S vacancy with added O near the interface of amorphous HfO₂ on monolayer MoS₂, 1.5 Å from interface 1, on the MoS₂ monolayer side; r2SCAN+rVV10 (remark: one site in one model; shallow levels aren't counted); stable charge across the gap of monolayer MoS2: 0.00 e